Simulation summary

Calculations on the 193Ir Mössbauer parameters of WNi5Ir6 (Immm) with r²SCAN yield an average isomer shift relative to Ir metal of 0.63 mm/s.
Calculations on Cs2S (P63/mmc) with HSE yield a calculated min. direct gap of 3.33 eV and a calculated fundamental gap including spin–orbit effects of 3.23 eV.
With r2SCAN+rVV10, we obtain for C8H19N3O2SSn2 (P-1) a n(S 3p) per atom summed over filled states of 4.5 and a DOS-weighted average of E − E_VBM over occupied S 3p states of -1.23 eV.
Calculations on USbAs (P4/nmm) with r²SCAN yield a 6d-projected local density of states at the Fermi level per eV per uranium atom of 0.078, a 5f-projected local density of states at the Fermi level per eV per uranium atom of 0.50, a 5s-projected local density of states at the Fermi level per eV per antimony atom of 0.032, a 5p-projected local density of states at the Fermi level per eV per antimony atom of 0.16, a 4s-projected local density of states at the Fermi level per eV per arsenic atom of 0.001 and a 4p-projected local density of states at the Fermi level per eV per arsenic atom of 0.066.
Calculations on BaSbS2F (P4/nmm) with r²SCAN yield a Ba-site Vzz of 0.53 ×10²¹ V/m², a Ba-site field-gradient asymmetry parameter of 0.00, a Ba NQCC (absolute value) of 3.00 MHz, a highest ν_NQR(Ba) of 1.50 MHz, a Sb-site Vzz of -28.4 ×10²¹ V/m² and a Sb-site field-gradient asymmetry parameter of 0.00.
Calculations on ScIr2Zn (P4/mmm) with r²SCAN yield a n(Sc 3d) per atom summed over filled states of 2.0, a scandium 3d band centre (filled states only, Fermi level at zero) of -2.74 eV, a n(Ir 5d) per atom summed over filled states of 8.2, an iridium 5d band centre (filled states only, Fermi level at zero) of -2.36 eV, a n(Zn 3d) per atom summed over filled states of 9.9 and a zinc 3d band centre (filled states only, Fermi level at zero) of -6.96 eV.
Calculations on Ra4Ce3O10 (I4/mmm) with r²SCAN yield a n(Ce 5d) per atom summed over filled states of 1.6, a DOS-weighted average of E − E_VBM over occupied Ce 5d states of -2.33 eV, a n(Ce 4f) per atom summed over filled states of 0.9, a DOS-weighted average of E − E_VBM over occupied Ce 4f states of -0.97 eV, a n(O 2p) per atom summed over filled states of 4.9 and a DOS-weighted average of E − E_VBM over occupied O 2p states of -1.40 eV.
With r²SCAN, we obtain for HfRhPtIn (I-4m2) an average imaginary part of the interband relative permittivity (800–2500 nm) of 28.